Calculated properties

Formula & Space group & Case & Method & Remark & Surface energy per unit area [J/m²] \\
\hline
YZr5In6 & Immm & (001) surface, 6.7 Å film & DFT (PBEsol) & - & 1.5 \\
Y3Au2Ag3 & P-62m & (10-10) surface, 19.1 Å film & TM & doubtful: it includes the strain energy of another functional's geometry & 1.6 \\